Formula  Symmetry  Case  Method  Median free path (heat carriers) [nm]  Median speed (heat carriers) [km/s]  Median lifetime (heat carriers) [ps]
Ba2HfZrN4  P4mm, tetragonal  T = 300 K  r²SCAN  12  2.3  7.1
ordered BaSe0.5S0.5  R-3m, rhombohedral  T = 300 K  r2SCAN+rVV10  33  1.9  17
Sr3Se2S  P-3m1  at 300 K  r2SCAN+rVV10  33  2.2  15
K3SbSe3  P213, cubic  T = 300 K  r2SCAN+rVV10  13  1.5  7.5
Ca3InP3  Pnma, orthorhombic  T = 300 K  r²SCAN  26  2.7  8.9
HfP2S6  R3, rhombohedral  T = 300 K  r2SCAN+rVV10  71  2.3  25
Ca2Zr7O16  R-3, rhombohedral  T = 600 K  r²SCAN  13  3.9  2.6
Nd2O2Se  P-3m1  at 600 K  r²SCAN  22  2.4  8.9
ordered Ga0.75Al0.25N  Cm, monoclinic  T = 600 K  r²SCAN  210  4.2  45
half-Heusler LuNiBi  F-43m, cubic  T = 300 K  r²SCAN  50  2.1  18
nickel sulfate  Pmn21, orthorhombic  T = 300 K  r2SCAN+U  28  3.4  7.6
AgZnMn4Se8  F-43m, cubic  T = 300 K  r²SCAN  48  1.9  21
ordered Ga0.25Al0.75N  Pm, monoclinic  T = 600 K  r²SCAN  160  5.2  30
NdYb3S6  P21/m, monoclinic  T = 600 K  r2SCAN+rVV10  17  2.0  8.3
TiRhAs  F-43m, cubic  T = 600 K  r²SCAN  32  2.7  9.7
Bi2In4S9  P21/m, monoclinic  T = 300 K  r2SCAN+rVV10  5.0  1.3  4.3